{"formula": "Cl2O", "sg": "I41/amd", "xc": "r2SCAN meta-GGA", "net spin moment [μ_B/atom]": 0.00}
{"formula": "Sr4SbI5", "sg": "Cmmm", "xc": "r²SCAN+rVV10", "remark": "the crystal is unstable", "energy required to release solid I [eV per atom]": 2.78}
{"formula": "AuUO4", "sg": "P2_1/c", "xc": "r2SCAN meta-GGA", "largest site-resolved magnetic moment [Bohr magnetons]": 0.40, "μ_0M [T]": 0.00, "magnetic energy difference ΔE = E_other − E_FM (lowest-energy other order) [meV per magnetic atom]": -12.2}
{"formula": "Ta3Ni2RuSi3", "sg": "Amm2", "xc": "DFT (PBE)", "net spin moment [μ_B/atom]": 0.00}
{"formula": "K2Cr3S4", "sg": "Fmmm", "xc": "r²SCAN+rVV10", "density ρ [g/cm³]": 2.98, "energy relative to the most stable decomposition products [meV/atom]": 67, "E_coh per atom [eV per atom]": 3.89}
{"formula": "SiB2O5", "sg": "I-4", "xc": "r2SCAN meta-GGA", "volume [Å^3/atom]": 24.6}
{"formula": "manganese(II) perrhenate (MnRe2O8)", "sg": "Cm", "xc": "r²SCAN+U", "net spin moment [μ_B/atom]": 0.00}
{"formula": "Lu2MnO2I4", "sg": "P-4m2", "xc": "r²SCAN+rVV10", "net spin moment [μ_B/atom]": 0.00}